- boron monoselenide (BSe), atomically thin sheet: HSE06+D3 electron affinity 2.65 eV
- PbZnSeTe, atomically thin sheet: rVV10 (remark: doubtful) electron affinity 4.53 eV
- PbAt2, atomically thin sheet, bilayer, 180° twist, At on top of At: HSE06 hybrid DFT electron affinity 3.72 eV
- Te2As2S, sheet, two layers, parallel, Te over As: HSE06+D3 electron affinity 3.85 eV
- Sb2S2Te, atomically thin sheet, bilayer, 180° twist, S on top of S: HSE06+D3 electron affinity 4.71 eV
- silicon phosphide (SiP), atomically thin sheet, bilayer, parallel stacking, P over P: r2SCAN meta-GGA electron affinity 4.52 eV
- Sb2SSe2, sheet, two layers, turned 180°, Se over Se: HSE06+D3 electron affinity 4.77 eV
- silicon disulfide (SiS2), atomically thin sheet, 2L, θ = 0°, S aligned over a deeper S atom: DFT-LDA electron affinity 5.28 eV
- Ga2TeSe, atomically thin sheet, bilayer, 180° twist, Se above a hollow site: PBEsol+D3(BJ) (remark: doubtful) electron affinity 3.81 eV
- CaMgSbI, sheet, two layers, parallel, I over Ca: r2SCAN+D3(BJ) electron affinity 3.57 eV
- Ag2BrI, atomically thin sheet: DFT-LDA (remark: doubtful) electron affinity 4.72 eV
- gallium(II) selenide (GaSe), atomically thin sheet, 2L, θ = 0°, Se aligned over a deeper Se atom: rev-vdW-DF2 electron affinity 4.45 eV